* cyclo[CH(SiH)CHCHCHCH]* → Cp* + SiH* (* = adsorbed) on Si-terminated tetragonal MoSi₂(112): harmonic transition-state theory on optB88-vdW//rev-vdW-DF2 (remark: the same calculation in rev-vdW-DF2 missed its lab check on barriers; the surface itself rearranges; the saddle has no imaginary mode on a rigid slab) log10 of the forward rate constant in s⁻¹ at 200 °C 8.1, log10 of the forward rate constant in s⁻¹ at 300 °C 9.4, log10 of the forward rate constant in s⁻¹ at 400 °C 10.3, log10 of the reverse reaction rate per site in s⁻¹ at unit coverages and 300 °C 10.7
* orthorhombic titanium disilicide [Cmcm, no. 63], stoichiometric composition: RPBE + transition-state theory with r2SCAN vibrations (remark: the same calculation in r2SCAN missed its lab check on diffusion in compounds; leaves out a mechanism that could be faster; a lower path may exist) Arrhenius activation energy of the a-axis mass-transport diffusion coefficient of complete formula units (not a tracer coefficient) at 300 °C 3.79 eV, log10[Df.u. (cm² s⁻¹)] for net mass transport, not tracer diffusion, at 100 °C, ∥ a -50.1, log10[Df.u. (cm² s⁻¹)] for net mass transport, not tracer diffusion, at 300 °C, ∥ a -32.2, log10[Df.u. (cm² s⁻¹)] for net mass transport, not tracer diffusion, at 400 °C, ∥ a -27.3
* the gas-phase dissociation ZnCl(OCH2CF3) → Zn(OCH2CF3) + Cl: B2GP-PLYP-D3(BJ)//ωB97X-D3(BJ) (remark: not checked against measurements) bond dissociation energy D_0 4.37 eV
* Mo at the (11-23)[1-100] symmetric tilt grain boundary in hcp Ru, one solute atom per 0.83 nm²: r²SCAN (remark: not checked against measurements; the host has moments that may be an artifact) surface segregation energy from a substitutional site in bulk Ru, solute at its most stable site on either fracture surface (negative if bound) -0.29 eV
* AlN:Ga (16.7 cat%), layered hexagonal structure with the layers fixed flat, unstressed, disorder represented by a single Al₄₀Ga₈N₄₈ quasirandom cell: r2SCAN+rVV10 cell length a 3.293 Å, c-axis lattice constant 4.221 Å
* transformation of Sn(OH)₃(OSi(OH)₃) into Sn(OH)₃(OP(O)(OH)₂) by aqueous H₃PO₄ with release of Si(OH)₄, undissociated solutes at 1 mol L⁻¹ in pure water, no explicit solvent molecules: DLPNO-CCSD(T)/CBS//B3LYP-D4 plus ωB97M-V/SMD solvation (remark: checked against only a few measurements) reaction Gibbs energy ΔrG at 25 °C -9.5 kJ/mol
* Cl at the Σ5 (210)[001] symmetric tilt grain boundary in fcc Ir, substitutional solute on the Ir site, 1.21 atoms nm⁻²: r²SCAN minimum Cl-Ir internuclear distance 2.42 Å, chlorine solute charge by Bader partitioning -0.35 e, normal expansion relative to the clean grain boundary 0.06 Å
* Al₀.₆₇Sc₀.₃₃N:B (16.7 cat%), layered hexagonal structure with the layers fixed flat, unstressed, disorder represented by a single Al₂₄Sc₁₆B₈N₄₈ quasirandom cell: LDA (remark: not checked against measurements) cell length a 3.272 Å, c-axis lattice constant 4.498 Å
* one silver atom on an unsupported 1H-phase MoS₂ monolayer with one sulfur vacancy on the upper side, adsorption geometry, approach from the underside: r2SCAN+rVV10 (remark: this method missed its lab check) signed height from the midplane of the layer, positive above -3.42 Å
* a vacancy of Zn at the 180° domain wall on (21-30) in wurtzite ZnO, an IDB* with a kink every 2½ cells, whose step moves those kinks, charge -2, one defect per 89 Å² of wall: r2SCAN on r2SCAN+rVV10 geometries (remark: not checked against measurements; uncorrected for its images' field, which can attract the wall) defect binding energy at the domain wall, where positive values favor binding 0.347 eV, abs(ΔE) between the two domains 0.000 eV
* 3C-SiC (F-43m) with Bi on 0.926% of the Si sites (4.5×10²⁰ cm⁻³), periodic array of neutral dopants, at the undoped r2SCAN lattice, no spin-orbit coupling: LAK on r2SCAN geometries (remark: the same calculation in HSE06 missed its lab check) theoretical energy gap change of the dopant-free host with an equal number of excess electrons in a homogeneous neutralizing background -0.015 eV, optical effective mass of the undoped host with the same number of electrons added in a jellium background 0.336 mₑ, unscreened free-carrier plasma energy of the undoped crystal with as many electrons and a uniform neutralising background 1.36 eV
* polar orthorhombic (Pca21) ZrO2 with Mg on 6.25% of the cation sites and compensating vacancies on 3.12% of the O sites, (001) film at 0% biaxial strain, one quasi-random Zr30Mg2O62 cell, single domain, axis 1 the long one and 3 along the polarization as counted from fluorite: PBEsol (remark: not checked against measurements) elastic stiffness constant C44 56 GPa, elastic stiffness constant C55 61 GPa, elastic stiffness constant C66 85 GPa